{"formula": "non-crystalline InGaZnO4 formed by cooling at 270 kelvin per picosecond", "case": "O atom (bonded to 1 In and 2 Ga; 2.73 Å from the defect) at an O vacancy holding one H (charge +1; as H on metal; the missing O was bonded to 1 In, 1 Ga and 1 Zn; nearest metals Ga at 1.8 Å, Zn at 1.9 Å, In at 2.2 Å, Zn at 3.2 Å and Ga at 3.2 Å)", "xc": "DFT (r2SCAN)", "remark": "not checked against measurements; a learned potential made the glass; without the cell's charged background, about 0.2 eV higher per unit of positive charge; with the core hole its sign may differ", "O 1s binding energy shift without final-state effects, relative to the O average in the defect-free film [eV]": 0.09, "initial-state O 1s core-level shift (CLS) from the same atom's binding energy in the pristine structure [eV]": 0.13}